Simulation summary

1. the aqueous equilibrium [Ba(H2O)9]²⁺ + HPO4²⁻ ⇌ [Ba(HPO4)(H2O)7] + 2 H2O, ligand, in any protonation state: phosphate: ωB97M-V/SMD//B3LYP-D4 with 12 explicit outer waters (remark: this method missed its lab check; the method's mean absolute error on like measurements is 1.8 log units) log10 of the association constant at 25 °C -1.4, standard Gibbs energy of reaction (ΔrG°) at 25 °C 7.9 kJ/mol
2. baddeleyite-type hafnium oxide, Si-vacancy pair (Si_Hf–V_O), charge -1, spin 1/2, on the O site with 3 Hf at a mean 2.08 Å, about C1 symmetry, nucleus: O with 3 Hf at 2.06 to 2.11 Å, 2.83 Å from the atom with the most spin: DD-PBE0 on HSE06 geometries ¹⁷O isotropic hyperfine coupling constant -36.8 MHz, anisotropic ¹⁷O hyperfine coupling constant b (A∥ = a + 2b) -3.96 MHz, ¹⁷O CQ 1.12 MHz, Voronoi atomic spin population ρ 0.044 electrons
3. amorphous InGaZnO₄ with 6.9 OH groups/nm², Cl atom (bonded to Ta, and to Zn of the surface) of intact adsorbed TaCl5, areal coverage of 0.86 per square nanometer: r2SCAN ΔSCF on r2SCAN+rVV10 geometries (remark: not checked against measurements; one small patch, and a learned potential made the glass; the surface is metastable, as it has a lower form; at best metastable, as a reacted form is lower; a bond of the surface opens) Cl 2p3/2 BE relative to that of Cl bound to Ta in TaCl₅ vapor (2.32 Å from the adjacent heavy atom) -1.84 eV, initial-state part of the Cl 2p3/2 shift (relative to Cl bonded to Ta in gaseous TaCl5, 2.32 Å from its heavy neighbour) -0.85 eV, final-state (screening) part of the Cl 2p3/2 shift (relative to Cl bonded to Ta in gaseous TaCl5, 2.32 Å from its heavy neighbour) -0.99 eV
4. gas-phase dissociative electron attachment e⁻ + SbH(NHMe)2 → SbH(NHMe) + NHMe⁻: ωB97M-V//ωB97X-D3(BJ) (remark: not checked against measurements) 0 K thermochemical threshold energy 2.04 eV
5. clean Ru(0001) vs. SiOCH modelled as methylated a-SiO₂ with 2.8 Si-CH₃/nm² and 1.4 OH/nm², initial uptake of (1-ethyl-1,4-cyclohexadiene)(ethylbenzene)ruthenium after the inhibitor aniline (100 Pa; a layer with a one-molecule gap in each cell wherever it stays), precursor supplied at 10 Pa: transition-state theory on optB88-vdW//r2SCAN+rVV10 (no better than guessing on published processes) (remark: r2SCAN+rVV10 missed its lab check on sticking probabilities; first steps on ideal surfaces, not a film's selectivity; one patch of a glass that a learned potential made; the limits are for a further step that takes 1 s or no time; the slab may have a lower form; this approach missed its lab check on selectivity; uptake on Ru(0001) may be too high; uptake on SiOCH is rough) lower limit of log10 r_uptake(Ru(0001)) − log10 r_uptake(SiOCH) at 150 °C 8.7, lower limit of log10 r_uptake(Ru(0001)) − log10 r_uptake(SiOCH) at 250 °C 8.3, lower limit of log10 r_uptake(Ru(0001)) − log10 r_uptake(SiOCH) at 350 °C 7.9, maximum log10 ratio of uptake rates, Ru(0001) over SiOCH, at 150 °C (upper bound) 10.7, maximum log10 ratio of uptake rates, Ru(0001) over SiOCH, at 250 °C (upper bound) 12.4, maximum log10 ratio of uptake rates, Ru(0001) over SiOCH, at 350 °C (upper bound) 12.8
6. amorphous In-Ga-Zn oxide (In:Ga:Zn = 4:2:3), In atom (bonded to 6 O; 3.93 Å from the defect) at an O vacancy (charge +2; the missing O was bonded to 2 In, 1 Ga and 1 Zn; nearest metals Zn at 2.0 Å, In at 2.2 Å, Ga at 2.3 Å, In at 2.6 Å and Zn at 3.1 Å): LAK on r2SCAN geometries (remark: such values missed their lab check, which had only other elements; a learned potential made the glass) indium-115 quadrupolar coupling C_Q -178 MHz
7. reaction MoCp(CO)2(NO)* + O* → Mo(cyclo[CCHCHCHCH])(CO)2(NO)* + OH* on Mo(321): r2SCAN+rVV10//rev-vdW-DF2 (remark: this method puts whole depositions too far uphill) ΔEr (each adsorbed species calculated separately) 0.16 eV
8. gaseous B(NH3), name: ammineboron: B2GP-PLYP-D3(BJ)//ωB97X-D3(BJ) (remark: not checked against measurements) VDE (anion optimizes to a loose complex of fragments) 1.84 eV
9. gas-phase dissociative electron attachment e⁻ + In(O)Me → InO⁻ + CH3: CCSD(T)//ωB97X-D3(BJ) (remark: not checked against measurements) 0 K thermochemical threshold energy -0.06 eV
10. alpha-quartz silica, P-vacancy pair (P_Si–V_O), most stable geometry for each charge state: r2SCAN (remark: depends on the cell's size; not checked against measurements) defect relaxation volume in charge state -1 at EF = E_VBM -0.3 Å³, ΔV_rel (q = -1, EF = EC) -15.2 Å³, dΔE_f/dε for (001) in-plane biaxial strain (positive in tension), q = -1, εF = 0 at the VBM -86 meV/%, strain sensitivity of the defect formation energy under [100] uniaxial tensile stress, signed minimum over orientations (q = -1, Fermi level at VBM) -64 meV/%, maximum strain derivative of the defect formation energy over orientations, uniaxial tension along [100], charge state -1, Fermi level at the VBM -3 meV/%
11. BN (boron nitride) [#216], H on the N site (H_N), q = -2, off-site relaxation to a geometry resembling H_i + neighboring vacancy, w/o free-carrier scattering: HSE06 (partly with r2SCAN force constants) + T-matrix and Boltzmann transport (remark: the same calculation in r2SCAN missed its lab check on dopants that give free carriers; the defect's scattering is probably a little low; from a small supercell, whose images affect the defect strongly) critical defect density nc for a 10% loss of lattice thermal conductivity (LTC) at 300 K 5e+18 per cm³, critical defect density nc for a 50% loss of lattice thermal conductivity (LTC) at 300 K 6.5e+19 per cm³
12. oxo-transfer reaction MoO₂F₂ + CO → MoOF₂ + CO₂ in the gas phase: CCSD(T)//ωB97X-D3(BJ) (remark: the same calculation in ωB97M-V missed its lab check on transition metals' reaction enthalpies) ΔH_rxn at 298 K 97.6 kJ/mol